First-principles data

| Formula | Case | Theory | Remark | Activation barrier (from the adsorbed state) [eV] | Transition-state energy (relative to the separated reactants) [eV] | Reverse barrier (from the adsorbed products) [eV] | Overall barrier (largest rise from any state to a later one, desorption included) [eV] |
|---|---|---|---|---|---|---|---|
| a-SiO2 slab carrying 1.4 free OH per nm² of surface | etch step (*O)Si(OH)3 + H2O(g) + H2O(g) → *OH + H2O(g) + Si(OH)4(g) (H2O breaking the last Si-O back bond, with a second H2O as the proton's relay; once the site has reacted with 2 H2O), surface Si with pre-reaction bonds to O of 1.62, 1.63, 1.63 and 1.64 Å, of which the 1.64 Å one breaks, lateral cell area 1.45 nm² | rev-vdW-DF2//r²SCAN+rVV10 | r2SCAN+rVV10 missed its lab check on barriers; a higher saddle may lie on the way; one patch of a glass that a learned potential made; one site of one small amorphous model; the barrier may be largely the molecule's release from another site; the surface is metastable, as it has a lower form | 2.10 | -0.08 | 0.70 | 3.03 |